{"formula": "CuAuCl4", "sg": "C2/c", "xc": "r²SCAN+rVV10", "shortest Cu–Cl bond length [Å]": 2.26, "shortest Au–Cl bond length [Å]": 2.33}
{"formula": "Tl2BaP4O12", "sg": "I-4, #82", "xc": "r²SCAN shifted to the HSE06 gap", "real part of the refractive index at 589 nm with the electric field perpendicular to c": 1.71, "refractive index along the c axis at 589 nm": 1.74}
{"formula": "C4H10CuN12", "sg": "P21/c, #14", "xc": "r²SCAN+rVV10", "average Bader volume per Cu atom [Å^3]": 10.5, "average Bader volume per C atom [Å^3]": 7.1, "average Bader volume per N atom [Å^3]": 12.0, "average Bader volume per H atom [Å^3]": 4.6}
{"formula": "YPaS3", "sg": "Pnma, #62", "xc": "DFT-r2SCAN", "max. atomic-sphere spin moment m_s [Bohr magnetons]": 1.01, "min E(other magnetic orders) − min E(altermagnetic orders) [meV per magnetic atom]": -0.2}
{"formula": "C19H17NS2", "sg": "P-1, #2", "xc": "r²SCAN+rVV10 shifted to the HSE06 gap", "direct absorption onset at α = 1 μm⁻¹ [eV]": 4.06, "calculated excess of the optical onset over the energy gap [eV]": 0.03, "direct absorption onset at α = 10 μm⁻¹ [eV]": 4.39, "coefficient of direct absorption for 589 nm light [per μm]": 0.00, "ideal solar cell efficiency for a 0.5 μm thick absorber with direct absorption only [%]": 0.0}
{"formula": "CaIn2SnCl6", "sg": "R3, #146", "xc": "r²SCAN+rVV10", "ΔE(VB1–VB2) [eV]": 0.05}
{"formula": "Sr2CuZn6Al", "sg": "R-3m", "xc": "DFT-r2SCAN", "Cu 3d PDOS per atom integrated over occupied states": 9.8, "Cu 3d-band center vs. E_F (occupied states) [eV]": -3.54, "Zn 3d PDOS per atom integrated over occupied states": 10, "Zn 3d-band center vs. E_F (occupied states) [eV]": -7.54, "Al 3p PDOS per atom integrated over occupied states": 3.6, "Al 3p-band center vs. E_F (occupied states) [eV]": -2.63}
{"formula": "rhodium diantimonide", "sg": "P21/c, #14", "xc": "r²SCAN + spin-orbit coupling", "spin-orbit-induced spin splitting in the valence band [meV]": 0.00, "valence-band spin-splitting coefficient α [eV Å]": 0.00, "spin-splitting energy ΔE (CB) [meV]": 0.00, "SOC-induced spin-splitting parameter α (conduction band) [eV Å]": 0.00}
{"formula": "Ra2YbNbO6", "sg": "Fm-3m, #225", "xc": "DFT-r2SCAN", "saturation magnetization [T]": 0.076}
{"formula": "Ca4ZrTi3Si4O20", "sg": "P-1, #2", "xc": "DFT-r2SCAN", "average Bader volume per Ca atom [Å^3]": 12.0, "average Bader volume per Zr atom [Å^3]": 9.8, "average Bader volume per Ti atom [Å^3]": 6.8, "average Bader volume per Si atom [Å^3]": 2.8, "average Bader volume per O atom [Å^3]": 14.4}
{"formula": "Ba3AuIn", "sg": "Fmmm, #69", "xc": "DFT-r2SCAN", "G [GPa]": 11.0, "E-modulus [GPa]": 28.8, "ν": 0.31, "volumetric mass density [g/cc]": 6.28, "inverse volume compressibility [GPa]": 25.1, "universal elastic anisotropy index": 0.61}
{"formula": "double perovskite Ca2FeSbO6", "xc": "DFT-HSE06", "calculated min. direct gap [eV]": 3.51, "calculated band gap including spin-orbit coupling [eV]": 3.51}
{"formula": "BaMgAuSn2", "sg": "I-4m2, #119", "xc": "DFT-r2SCAN", "real permittivity ε′ at 633 nm": 4.8, "Im(ε) at 633 nm": 14}
{"formula": "C18H14Cl2CoN2", "sg": "P2/c, #13", "xc": "r²SCAN+rVV10", "formation energy [eV/atom]": -0.1}
{"formula": "SrPd6Ge4", "sg": "P-6m2, #187", "xc": "DFT-r2SCAN", "G [GPa]": 40.1, "E-modulus [GPa]": 110, "ν": 0.37, "volumetric mass density [g/cc]": 9.14, "inverse volume compressibility [GPa]": 135, "universal elastic anisotropy index": 0.22}
{"formula": "NaPdIO6", "sg": "P312, #149", "xc": "DFT-r2SCAN", "sodium electric field gradient (V_zz) [×10²¹ V/m²]": -0.53, "sodium electric field gradient (EFG) asymmetry parameter": 0.00, "absolute value of eQV_zz/h at the sodium nucleus [MHz]": 1.34, "highest-frequency Na NQR line [MHz]": 0.668, "iodine electric field gradient (V_zz) [×10²¹ V/m²]": 6.12, "iodine electric field gradient (EFG) asymmetry parameter": 0.00}